{"compound": "CaNiO2", "space_group": "P4/mmm, tetragonal", "method": "PBEsol", "net magnetic moment [μB/atom]": 0.00}